- TiPdNi4 (space group F-43m): PET-OMat-S (machine-learned potential) heat of formation -0.32 eV atom⁻¹